Simulation summary

Formula, Symmetry, Theory, Remark, E_form [eV atom⁻¹]
Mg3V2O8, Cmce, WC, doubtful: it includes the strain energy of another functional's geometry, -2.73